MoW₅ (P4/mmm) (on the lattice of Nb5Mo) was studied in r2SCAN, where its bulk resistivity × MFP, c direction equals 10.17 10⁻¹⁶ Ω m².

Within PBEsol, GaYLa₂ (P4/mmm) (on the lattice of La2YSn) is found to have a bulk resistivity × MFP, c direction of 13.94 10⁻¹⁶ Ω m².

Within r2SCAN, Ba2ZnCu (P4/mmm) (on the lattice of Ba2AuCu) is found to have a bulk resistivity × MFP, c direction of 11.73 10⁻¹⁶ Ω m².

Within PBEsol, IrRuSrAs₂ (I4̄m2) (on the lattice of BaRuIrAs2) is found to have a bulk resistivity × MFP, c direction of 25.50 10⁻¹⁶ Ω m².